Calculated properties

rutile-structured SnO₂(110) after surface fluorination to 9.3 F/nm², top Sn atom (originally bonded to 5 O and 1 F) carrying 4 NH2 (the surface has 4 F fewer), 1.29 nm² surface cell by r2SCAN+rVV10 (remark: a state is an ion pair, not a neutral adsorbed molecule; a state may be metastable; sensitive to the slab's thickness) => Sn Bader charge 2.17 e, summed ligand Bader charge -1.77 e, Δz of the Sn atom (positive outward) 3.20 Å, CN of Sn to the surface (remaining bonds, excluding ligands) 0